Calculated properties

r2SCAN+rVV10 predicts that the band of the bend of OH bonded to three La (the highest in wavenumber of 4 such; one mode per cell) at the reacting site before the step O-H* + O-HfCl3* → (O)2HfCl2* + HCl (earlier: HfCl4 binds at O-H and loses Cl as HCl) on hydroxylated hexagonal La2O3(0001) at a coverage of 10.0 OH per nm² (computational cell 1.2 nm² in area) (remark: such values missed their lab check in r2SCAN+rVV10; one of several forms of this termination) has a harm. freq. of 686 cm⁻¹ and a harmonic vibrational frequency upon H-to-D isotopic substitution of 510 cm⁻¹.

rev-vdW-DF2 gives the band of the O-H stretch of weakly hydrogen-bonded OH bonded to Si (one mode per cell) at the reacting site after the step Y-O-H* + HfCl4 → Y-O-HfCl3* + HCl (earlier: YCp3 binds at O-H and loses Cp as CpH, then H2O replaces the grafted group's Cp with OH, releasing CpH (twice)) on α-cristobalite SiO2(101) with 4.9 single silanols per nm² (1.6 nm² cell) (remark: such values missed their lab check in r2SCAN+rVV10; one OH had gained or lost an atom beforehand, which the equation doesn't show; the product may have lower forms) a harm. freq. of 3611 cm⁻¹.

PBEsol at r2SCAN's lattice predicts that an oxygen–vacancy defect pair (O_P–Vac_Ga) in zinc-blende GaP (charge 0, C3v symmetry, local vibrational mode: the highest of 2, 2-fold degenerate) has a vibrational wavenumber in the harmonic approximation using a cell with 64 sites and a single k point of 435 cm⁻¹.

rev-vdW-DF2 predicts that the band of the Ru-Ti stretch of Ti bonded to three Cl and Ru (mixed with the Ti-Cl stretch of Cl bonded to two Ru and Ti; one mode per cell) at the reacting site after the step TiCl4 → TiCl3* + Cl* on uncovered (0001) face of ruthenium (computational cell 1.0 nm² in area) (remark: such values missed their lab check in r2SCAN+rVV10; the product may have lower forms) has a harm. freq. of 311 cm⁻¹.

rev-vdW-DF2 predicts that the band of the bend of SiH bonded to Ge and two Si (2 modes per cell) at the reacting site after the step BH3(g) → BH2* + H* (at two bonded surface atoms (bare Ge and bare Ge)) on (110)-oriented silicon with hydrogen surface termination outside the reaction site (computational cell 1.3 nm² in area) (remark: the product may have lower forms) has an intensity-weighted mean harmonic frequency of 606 cm⁻¹.

r2SCAN gives N on As's site next to O on As's site in zinc-blende GaAs [F-43m] (charge +1, Cs symmetry, local vibrational mode: the highest of 6, mainly a stretch of Ga-N) a harm. freq. of 527 cm⁻¹, a vibrational wavenumber in the harmonic approximation using a cell with 64 sites and a single k point of 515 cm⁻¹ and a harmonic frequency ω with nitrogen-15 substituted for the defect's nitrogen-14 atom of 511 cm⁻¹.

RPBE at r2SCAN's lattice gives a boron–lithium defect pair (B_Al–Li_Al) in wurtzite AlN [P63mc, hexagonal] (charge -1, C1 symmetry, local vibrational mode: the only one found about its light atoms, mostly of atoms other than the defect's B and Li, in a phonon gap) (remark: its lab check passed, but had no case like this; further local modes may be missing) a harm. freq. of 596 cm⁻¹.

PBEsol at r2SCAN's lattice gives a boron-on-magnesium substitution (B_Mg) in periclase (MgO) (charge +1, C3v symmetry, local vibrational mode: the 3rd highest of 3) (remark: its lab check passed, but had no case like this) a harm. freq. of 715 cm⁻¹.

r2SCAN+rVV10 gives the band of the antisymmetric N-H stretch of NH2 bonded to Si (one mode per cell) at the reacting site after the step Ru(chd)(CO)3 → Ru(chd)(CO)2* + CO (chd = 1,3-cyclohexadiene) on β-Si3N4(0001) with 6.0 NH2 and 6.0 NH per nm² (1.5 nm² cell) (remark: such values missed their lab check in r2SCAN+rVV10; the product may have lower forms) a harm. freq. of 3566 cm⁻¹, a Morse-estimated fundamental ν01 of 3408 cm⁻¹ and a harmonic vibrational frequency upon H-to-D isotopic substitution of 2626 cm⁻¹.

r2SCAN+rVV10 predicts that the band of the bend of OH bonded to two Zn (the 3rd highest in wavenumber of 3 such; one mode per cell) at the reacting site before the step O-MoO2Cl* + H2O → O-MoO2(OH)* + HCl (earlier: MoO2Cl2 binds at O-H and loses Cl as HCl) on a-InGaZnO4 (6.9 OH/nm²) (computational cell 1.2 nm² in area) (remark: such values missed their lab check in r2SCAN+rVV10; one small patch, and a learned potential made the glass) has a harm. freq. of 661 cm⁻¹ and a harmonic vibrational frequency upon H-to-D isotopic substitution of 494 cm⁻¹.

r2SCAN predicts that a vacancy–hydrogen defect pair (Vac_O–H_i) in bixbyite Sc2O3 (charge -1, C1 symmetry, local vibrational mode: the 2nd highest of 3) has a harm. freq. of 1024 cm⁻¹, a vibrational wavenumber in the harmonic approximation using a cell with 80 sites and a single k point of 1042 cm⁻¹ and a harmonic wavenumber with deuterium substituted for the hydrogen atom of the defect of 760 cm⁻¹.

rev-vdW-DF2 gives the band of the antisymmetric deformation of CH3 bonded to O (2 modes per cell) at the reacting site before the step OMe* → H2C=O* + H* (earlier: OMe is adsorbed alone) on uncovered (110) face of molybdenum (computational cell 1.1 nm² in area) (remark: such values missed their lab check in r2SCAN+rVV10) an intensity-weighted mean harmonic frequency of 1423 cm⁻¹.